First-principles data

Within r²SCAN+rVV10, the (001) surface of Sr3Se2S (space group Immm, No. 71) (Se-terminated, with Sr beneath) is found to have a change in distance of the outermost Se atoms from the slab midplane on relaxation of 0.00 Å.